Formula & Space group & Method & Remark & Result \\
\hline
τ-manganese aluminum & - & PBEsol+DMFT at 600 K with a fixed double counting & - & share of the density of states projected onto magnetic ions at the poorer gap edge in dynamical mean-field theory (0 if there is no gap or a wide band sets it) 0.00 % \\
TlGe3SbTe5 & R3m & r²SCAN+rVV10 & - & average volume per atom 29.3 Å^3/atom \\
Tl2MnSnTe4 & I-42m & r²SCAN+rVV10 & - & maximum on-site magnetic moment 4.40 Bohr magnetons; volume magnetization μ_0M 0.00 T; energy of the lowest non-ferromagnetic order relative to the ferromagnetic state -17 meV per magnetic atom \\
Ba2AlSbS5 & Pnma & r²SCAN+rVV10 & - & average volume per atom 26.9 Å^3/atom \\
Mn₂FeGa₃ & P4/mmm, #123 & the RPA on formation and cohesion (on r²SCAN's orbitals) & from α-Mn & ΔE_f^RPA -0.193 eV atom⁻¹ \\
LiCo₂O₄ & C2/c, #15 & r²SCAN+U & - & maximum on-site magnetic moment 1.02 Bohr magnetons; volume magnetization μ_0M 0.00 T; energy of the lowest non-ferromagnetic order relative to the ferromagnetic state -5 meV per magnetic atom \\
Sr₅CaO₆ (131) & C2/m, #12 & DFT (r2SCAN) & - & valence band maximum below the vacuum level 3.78 eV \\
Fe₃B₂ & P4/mbm, #127 & DFT (r2SCAN) & - & shear elastic modulus 159 GPa; modulus of elasticity in tension 388 GPa \\